DFT results

Formula  Symmetry  System  Theory  Remark  Result
Al$_{3}$BP$_{4}$  Cm  -  r2SCAN  -  energy of formation -0.52 eV per atom
Mo$_{2}$WPt$_{6}$Ni$_{3}$ intermetallic  Cmmm  -  MACE-MPA-0 (machine-learned potential)  -  volume 14.5 Å³ per atom
TiNb$_{4}$C$_{4}$ (titanium niobium carbide)  I4/m  neutral Ti antisite on the Nb site, 36-atom cell  PBEsol  -  density of states within about 0.4 eV of the Fermi level 0.418 states/eV per atom
PtOF2  -  Cl substituting for F (2-fold site) in a sheet, 1 in 16  HSE06  -  substitution energy 1.42 eV
TlGaO2  Ima2  (010) surface, 4.0 Å film  HSE06  -  calculated band gap 3.23 eV
ZrTiN  Pmmn  (100) surface, 9.5 Å film  LDA  -  work function 3.13 eV
PtVSe3Te  -  ultrathin sheet  SCAN+rVV10  doubtful: the average over energy may be far from the value at the Fermi level itself, and can even change the other way  density of states within about 0.4 eV of the Fermi level 0.153 states/eV per atom; spin polarisation near the Fermi level 37.27 %
Mg$_{4}$RhAg intermetallic  P4/mmm  Zn substituting for Ag, 1 in 4  HSE06  doubtful: it includes the strain energy of another functional's geometry  substitution energy 0.24 eV
PdZrWSe6  -  sheet  HSE03+SOC  doubtful  work function 5.70 eV
LaAuN  P4/nmm  -  HSE06  doubtful: it includes the strain energy of another functional's geometry  energy of formation -0.93 eV per atom
BaSeP$_{2}$O$_{8}$  C2/m  -  HSE06  doubtful  mean electron mass 0.95 electron masses
CuMoO4-III  P-1  (010) surface, 4.8 Å film  HSE06  not the ground state  ionization potential 8.42 eV
La3RhAu  Cmcm  (100) surface, 8.2 Å film  HSE06  -  density of states within about 0.2 eV of the Fermi level 0.859 states/eV per atom
ordered Hf$_{0.25}$Zr$_{0.5}$Ti$_{0.25}$N  P-6m2  (11-20) slab, 7.7 Å film  EV93  -  work function 3.38 eV
ordered In$_{0.5}$Al$_{0.5}$P$_{0.5}$Sb$_{0.5}$  R3m  neutral missing P atom (next to 3 Al and 1 In), 32-atom cell  LDA  doubtful  net spin moment of the cell 0.467 μB; largest spin moment on one atom 0.136 μB
K2Sb2SeTe3  P1  neutral Se-on-Te antisite (site 2 of 3), 32-atom cell, from the pure elements  r2SCAN+rVV10  -  defect formation energy -0.45 eV